Computed values

According to DFT-r2SCAN, CsMoO6P in Fddd, No. 70 has a mean electron effective mass of 7.20 electron masses.

According to r2SCAN+rVV10, AcLi2CsSb2 in P-3m1, No. 164 has a mean electron effective mass of 0.50 electron masses.

At the r2SCAN+rVV10 level, K4La3NpSe8 in R-3m shows a mean electron effective mass of 0.67 electron masses.

At the r2SCAN+U+rVV10 level, KMn2Cl6 in C2/m shows a mean electron effective mass of 5.90 electron masses.

At the DFT-r2SCAN level, CdZnIn4O8 in R3m shows a mean electron effective mass of 0.20 electron masses.

According to r2SCAN+rVV10, TlNa2SbBr6 in R3, No. 146 has a mean electron effective mass of 1.60 electron masses.

According to r2SCAN+rVV10, PmTlGeCl6 in P-31c, No. 163 has a mean electron effective mass of 2.30 electron masses.

According to r2SCAN+rVV10, CuIBr3 in P-1, No. 2 has a mean electron effective mass of 0.34 electron masses.

According to DFT-r2SCAN, KCrAlH6 in P-6m2 has a mean electron effective mass of 0.57 electron masses.

According to r2SCAN+rVV10, Fr2K3H5 in C2/m has a mean electron effective mass of 0.49 electron masses.

According to r2SCAN+rVV10, BaSmCuSe2S in Cmcm has a mean electron effective mass of 0.53 electron masses.

At the DFT-r2SCAN level, RbScSiO4 in P21/m shows a mean electron effective mass of 2.30 electron masses.

At the DFT-r2SCAN level, CrLi6F12 in R-3, No. 148 shows a mean electron effective mass of 42.00 electron masses.

At the DFT-r2SCAN level, HfCu2TeSeS in C2/m, No. 12 shows a mean electron effective mass of 0.59 electron masses.

According to r2SCAN+U+rVV10, NiLaCsBr6 in P312, No. 149 has a mean electron effective mass of 31.00 electron masses.

According to DFT-r2SCAN, BiB2O4F in P32 has a mean electron effective mass of 2.00 electron masses.

According to r2SCAN+rVV10, Tl3Dy3PaS8 in R-3m has a mean electron effective mass of 1.50 electron masses.

At the DFT-r2SCAN level, NiRbH3 in P6_3/mmc, No. 194 shows a mean electron effective mass of 0.84 electron masses.

At the r2SCAN+U level, Rb2GaWF6 in Fm-3m shows a mean electron effective mass of 1.80 electron masses.

At the DFT-r2SCAN level, Pd2BaS3 in P4_12_12, No. 92 shows a mean electron effective mass of 0.86 electron masses.

At the DFT-r2SCAN level, NbCa3N3 in Cmcm, No. 63 shows a mean electron effective mass of 0.63 electron masses.

At the r2SCAN+rVV10 level, ScMnBa2S5 in Cmc2_1, No. 36 shows a mean electron effective mass of 2.80 electron masses.

At the r2SCAN+rVV10 level, Al2GaInBr8 in P-3m1, No. 164 shows a mean electron effective mass of 0.53 electron masses.

According to DFT-r2SCAN, RbTl2Zn2F7 in I4/mmm has a mean electron effective mass of 0.77 electron masses.

According to DFT-r2SCAN, NaYbCO3F2 in Pnma, No. 62 has a mean electron effective mass of 35.00 electron masses.

At the r2SCAN+rVV10 level, (H3O)NO3·2H2O in P2_12_12_1, No. 19 shows a mean electron effective mass of 7.20 electron masses.

According to DFT-r2SCAN, EuReH9 in Cmcm has a mean electron effective mass of 0.94 electron masses.

According to r2SCAN+rVV10, Bi3TeCl7 in P3m1 has a mean electron effective mass of 0.54 electron masses.

According to r2SCAN+U, FeGdO3 in Pnma, No. 62 has a mean electron effective mass of 5.20 electron masses.

At the r2SCAN+rVV10 level, C4H22Cl3NdO10 in P-1, No. 2 shows a mean electron effective mass of 0.67 electron masses.

According to DFT-r2SCAN, Ag4SiSe4 in Cm has a mean electron effective mass of 0.26 electron masses.

At the DFT-r2SCAN level, Rb4BiPa3O12 in Im-3m shows a mean electron effective mass of 0.69 electron masses.